Crystal & Space group & System & Functional & Result \\
\hline
Zr4CrN5 & Immm & (010) surface, 9.0 Å film & PBEsol & nearest-neighbor distance averaged over all atoms 2.159 Å; film thickness (nucleus to nucleus) 7.011 Å; closest atom–atom distance 2.076 Å \\
CdHg$_{2}$SeTe$_{2}$ & P3m1, #156 & (11$\bar{2}$0)-oriented surface, thickness t = 4.6 Å & r2SCAN & nearest-neighbor distance averaged over all atoms 2.679 Å; film thickness (nucleus to nucleus) 2.977 Å; closest atom–atom distance 2.581 Å \\
ζ-Fe2N-type ditungsten carbide & - & (0 1 0)-oriented surface, thickness t = 12.1 Å & PBEsol & nearest-neighbor distance averaged over all atoms 2.078 Å; film thickness (nucleus to nucleus) 10.74 Å; closest atom–atom distance 2.024 Å \\
TiTaAlC & P$\bar{3}$m1, #164 & (10$\bar{1}$0)-oriented surface, thickness t = 10.7 Å & PBE & nearest-neighbor distance averaged over all atoms 2.287 Å; film thickness (nucleus to nucleus) 9.354 Å; closest atom–atom distance 2.040 Å \\
FeB-type hafnium monosilicide & - & (1 0 0)-oriented surface, thickness t = 6.8 Å & r2SCAN & nearest-neighbor distance averaged over all atoms 2.527 Å; film thickness (nucleus to nucleus) 5.194 Å; closest atom–atom distance 2.417 Å \\
AlB2-type vanadium diboride & - & (11$\bar{2}$0)-oriented surface, thickness t = 4.5 Å & PBE & nearest-neighbor distance averaged over all atoms 1.899 Å; film thickness (nucleus to nucleus) 3.018 Å; closest atom–atom distance 1.711 Å \\
Cu$_{2}$ZrP$_{2}$ & P$\bar{3}$m1, #164 & (0001)-oriented surface, thickness t = 18.2 Å & PBEsol & nearest-neighbor distance averaged over all atoms 2.328 Å; film thickness (nucleus to nucleus) 15.86 Å; closest atom–atom distance 2.190 Å \\
WMoVS6 & Cm & sheet, 1 layer & r2SCAN+D3(BJ) & nearest-neighbor distance averaged over all atoms 2.373 Å; thickness t measured between outermost atomic centres 3.117 Å; cell parameter a 3.178 Å; lattice constant b 16.55 Å \\
RhCuAl$_{4}$ & I422, #97 & (1 0 0)-oriented surface, thickness t = 5.9 Å & LDA & nearest-neighbor distance averaged over all atoms 2.439 Å; film thickness (nucleus to nucleus) 4.790 Å; closest atom–atom distance 2.414 Å \\
MgZn$_{3}$S$_{4}$ & P3m1, #156 & (11$\bar{2}$0)-oriented surface, thickness t = 3.8 Å & PBEsol & nearest-neighbor distance averaged over all atoms 2.259 Å; film thickness (nucleus to nucleus) 2.429 Å; closest atom–atom distance 2.241 Å \\
PtNiZn$_{2}$ & - & (110)-oriented film, t$_{film}$ ≈ 9 Å, surface ∥ parent {101}_tet, Cu replacing the outermost Ni & PBEsol & nearest-neighbor distance averaged over all atoms 2.545 Å; thickness t measured between outermost atomic centres 6.747 Å; substituent–host nearest-neighbor distance in the film 2.512 Å \\
Si$_{2}$CGe & Pmn2$_{1}$, #31 & (1 0 0)-oriented surface, thickness t = 6.9 Å & PBE & nearest-neighbor distance averaged over all atoms 1.990 Å; film thickness (nucleus to nucleus) 6.316 Å; closest atom–atom distance 1.812 Å \\
In2GaSb3 & Imm2 & (100) surface, 4.5 Å film & r2SCAN & nearest-neighbor distance averaged over all atoms 2.682 Å; film thickness (nucleus to nucleus) 2.897 Å; closest atom–atom distance 2.606 Å \\
TiTaRu$_{2}$ & Fm$\bar{3}$m, #225 & (1 1 0)-oriented surface, thickness t = 8.8 Å & PBE & nearest-neighbor distance averaged over all atoms 2.626 Å; film thickness (nucleus to nucleus) 6.813 Å; closest atom–atom distance 2.526 Å \\
beta-Ag2Te & P21/c & (001) surface, 7.7 Å film & PBE & nearest-neighbor distance averaged over all atoms 2.755 Å; film thickness (nucleus to nucleus) 4.753 Å; closest atom–atom distance 2.713 Å \\
niobium phosphide & I4$_{1}$md, #109 & (1 1 0)-oriented surface, thickness t = 5.9 Å & PBEsol & nearest-neighbor distance averaged over all atoms 2.452 Å; film thickness (nucleus to nucleus) 4.765 Å; closest atom–atom distance 2.363 Å \\
cubic cadmium sulfide & F$\bar{4}$3m, #216 & (1 1 0)-oriented surface, thickness t = 10.3 Å & PBEsol & nearest-neighbor distance averaged over all atoms 2.479 Å; film thickness (nucleus to nucleus) 8.536 Å; closest atom–atom distance 2.444 Å \\
Ta$_{2}$WMo$_{2}$ & Fmmm, #69 & (0 1 0)-oriented surface, thickness t = 4.6 Å & PBEsol & nearest-neighbor distance averaged over all atoms 2.607 Å; film thickness (nucleus to nucleus) 2.323 Å; closest atom–atom distance 2.514 Å \\
SnGeSiN$_{4}$ & P2$_{1}$/m, #11 & (0 1 0)-oriented surface, thickness t = 7.9 Å & r2SCAN & nearest-neighbor distance averaged over all atoms 1.771 Å; film thickness (nucleus to nucleus) 6.781 Å; closest atom–atom distance 1.617 Å \\
copper diselenide & Pa$\bar{3}$, #205 & (0 0 1)-oriented surface, thickness t = 12.1 Å & PBEsol & nearest-neighbor distance averaged over all atoms 2.403 Å; film thickness (nucleus to nucleus) 10.43 Å; closest atom–atom distance 2.357 Å \\
neodymium cuprate & I4/mmm, #139 & (1 0 0)-oriented surface, thickness t = 5.8 Å & PBEsol & nearest-neighbor distance averaged over all atoms 2.101 Å; film thickness (nucleus to nucleus) 3.881 Å; closest atom–atom distance 1.923 Å \\
LiRuIn$_{2}$ & Fm$\bar{3}$m, #225 & (1 1 0)-oriented surface, thickness t = 9.1 Å & PBEsol & nearest-neighbor distance averaged over all atoms 2.736 Å; film thickness (nucleus to nucleus) 7.013 Å; closest atom–atom distance 2.676 Å \\
IrNiGeSi & Pmm2, #25 & (1 1 0)-oriented surface, thickness t = 4.5 Å & r2SCAN & nearest-neighbor distance averaged over all atoms 2.380 Å; film thickness (nucleus to nucleus) 2.439 Å; closest atom–atom distance 2.361 Å \\
tantalum & Im$\bar{3}$m, #229 & (1 1 1)-oriented surface, thickness t = 10.4 Å & PBEsol & nearest-neighbor distance averaged over all atoms 2.725 Å; film thickness (nucleus to nucleus) 8.864 Å; closest atom–atom distance 2.611 Å \\